We ran r2SCAN+U on tetragonal NiO6TaTi (P42nm, #102) and found that its theoretical E_gap is 0.67 eV.
When RhCu2Zn4 (Cmmm) is calculated with DFT (r2SCAN), the absorption cross section per unit volume of a small sphere in water from 400 to 700 nm is 21 μm²/μm³ and the absorption cross section per unit volume of a small sphere in water from 700 to 1350 nm is 3.3 μm²/μm³.
We ran r2SCAN+rVV10 on monoclinic PdSe6Ti2 (C2/m, #12) and found that its Pd 4d orbital occupancy per atom is 8.9, its normalized first moment of the occupied Pd 4d projected density of states about EF is -2.81 eV, its Ti 3d orbital occupancy per atom is 2.8, its normalized first moment of the occupied Ti 3d projected density of states about EF is -2.16 eV, its Se 4p orbital occupancy per atom is 4.3 and its normalized first moment of the occupied Se 4p projected density of states about EF is -2.79 eV.
When CeHBrCl (P-6m2) is calculated with hybrid DFT (HSE06), the theoretical E_gap is 4.08 eV.
When hexagonal Br3Ce3O6Ta (P63/m, #176) is calculated with r2SCAN+U, the Ta–O nearest-neighbor distance is 2.00 Å, the Ce–O nearest-neighbor distance is 2.28 Å and the O–Br nearest-neighbor distance is 3.15 Å.
We ran DFT (r2SCAN) on rhombohedral Hf2IrV3 (R-3m, #166) and found that its unscreened Drude plasma energy is 3.15 eV, its smallest eigenvalue of the unscreened plasma frequency tensor is 3.01 eV, its energy of the lowest plasmon mode is 9.15 eV, its Q_LSP (−ε′/ε″) at 633 nm is 0.21, its solar absorptance αs (opaque) is 37 % and its T_lum (film thickness 10 nm) is 15 %.
When trigonal Cs2F6Po (P-3m1, #164) is calculated with r2SCAN shifted to the HSE06 gap, the ordinary index no at 589 nm (E ⊥ c) is 1.63 and the refractive index n in the crystallographic c direction at λ = 589 nm is 1.61.
When triclinic C24H42As2Cl2Pd (P-1, #2) is calculated with r2SCAN+rVV10, the Cl quadrupolar coupling constant CQ (absolute value) is 37.6 MHz and the highest Cl NQR frequency is 18.8 MHz.
When YSc3Ni4 (R-3m) is calculated with DFT (r2SCAN), the absorption cross section per unit volume of a small sphere in water from 400 to 700 nm is 22 μm²/μm³ and the absorption cross section per unit volume of a small sphere in water from 700 to 1350 nm is 7.6 μm²/μm³.
When monoclinic As3Fe2Te (Pm, #6) is calculated with DFT (r2SCAN), the plasma frequency is 2.38 eV, the root-mean-square Fermi velocity is 3.99 ×10⁵ m/s, the product of resistivity and mean free path is 37.3 ×10⁻¹⁶ Ω m², the smallest intraband plasma frequency is 1.24 eV, the plasma frequency along the direction where it is highest is 3.69 eV and the figure of merit ρλ along the optimal transport axis is 16.0 ×10⁻¹⁶ Ω m².
We ran r2SCAN+rVV10 on monoclinic C10H6Br6HgN2 (C2/m, #12) and found that its electron effective mass at 19° from c* is 2.5 m₀, its me* at 19° from a is 3.8 m₀ and its me* along b is 4.9 m₀.
When orthorhombic SrGa3CmO7 (Cmm2, #35) is calculated with DFT (r2SCAN), the average Bader volume of Sr is 17.3 Å3, the average Bader volume of Ga is 8.9 Å3, the mean atomic basin volume of curium from Bader analysis is 17.9 Å3 and the average Bader volume of O is 15.3 Å3.